Simulation summary

According to HSE06@PBE, hexagonal LaH₂F (space group P6/mmm, No. 191) has a calculated band gap of 3.2 eV.
According to DFT (LDA), tetragonal Fe₂SSe (space group P4/nmm, No. 129) (remark: doubtful) has a calculated band gap of 0.0 eV.
At the r2SCAN+rVV10 level, hexagonal NbWS₂Te₂ (space group P-6m2, No. 187) (+1.5% shear strain between [11-20] and [0001]) shows a calculated band gap of 0.0 eV.
According to HSE06@PBE, tetragonal WO₃ (space group P4/nmm, No. 129) (+2% uniaxial strain along [110]) has a calculated band gap of 2.2 eV. In the lab, unstrained WO3 (phase not stated) shows a band gap of 2.7 eV (indirect, approximate).
At the DFT (PBEsol) level, cubic TaTi₃C₄ (space group P-43m, No. 215) shows a calculated band gap of 0.0 eV.
At the DFT (r2SCAN) level, rhombohedral MgSnO₃ (space group R32, No. 155) (at 5 GPa) shows a calculated band gap of 3.3 eV. Measurements on MgSnO3 (phase not stated) find an optical gap of 3.38 eV (film, direct allowed, spray-deposited from 1:1 Mg:Sn solution, annealed at 500 C, Tauc plot).
At the DFT (PBEsol) level, cubic RbRu₂O₆ (space group Fd-3m, No. 227) shows a calculated band gap of 0.0 eV.
According to r2SCAN+rVV10, an isolated sheet of InGaS₂ (on the lattice of InGaSe2) has a calculated band gap of 1.7 eV.
According to optB88-vdW, trigonal In₂As₄N₃Sb₃ (space group P3m1, No. 156) has a calculated band gap of 0.0 eV.
According to HSE06@PBE, orthorhombic CsCNS (space group Pnma, No. 62) (+1.2% shear strain between [010] and [001]) has a calculated band gap of 5.4 eV.
According to revPBE, tetragonal BaHfO₂S (space group P4mm, No. 99) has a calculated band gap of 2.8 eV.
According to DFT (LDA), trigonal CdGeSb₂Te₅ (space group P3m1, No. 156) (-2% biaxial strain in the (0001) plane) has a calculated band gap of 0.0 eV.
According to PBE+D3(BJ), hexagonal MoReSe₄ (space group P-6m2, No. 187) (at 2 GPa) has a calculated band gap of 0.0 eV.
According to DFT (PBE), CuAu2TeS3I (space group Cm) has a calculated band gap of 0.6 eV.
At the B3LYP level, Pb3HfTi2O9 (space group Cmmm) (at 2 GPa) shows a calculated band gap of 3.6 eV.
At the PBE+D3(BJ) level, trigonal Ti₂S₃Te (space group P3m1, No. 156) (on the lattice of Mo2S3Te) shows a calculated band gap of 0.0 eV.